DD-PBE0 on HSE06 geometries run on C-type Y2O3, F dopant on an O site complexed with a Hf dopant on an Y site, charge -2, spin 1, on the Y site with 6 O at a mean 2.28 Å, about C1 symmetry, nucleus: Y with 6 O at 2.24 to 2.39 Å, 3.79 Å from the atom with the most spin (remark: hardly checked against measurements for such a metal; the orbital term is left out, and may be large; the isotropic part lacks core polarization) finished: isotropic ⁸⁹Y hyperfine coupling a = -11.3 MHz, axial ⁸⁹Y hyperfine coupling b (A∥ = a + 2b) = -1.52 MHz